DFT results

compound  case  theory  shortest Cu-Cu bond distance [Å]  maximum Cu–Cu bond length [Å]  Cu–Cl bond length to the adsorbate [Å]
clean Cu(111)  surface Cu atom (bonded to 9 Cu, and to Cl of the adsorbate; level with the adsorbate-free surface's top heavy atom) beside intact adsorbed BCl2, coverage 1.14 per nm²  r²SCAN+rVV10  2.51  2.57  2.72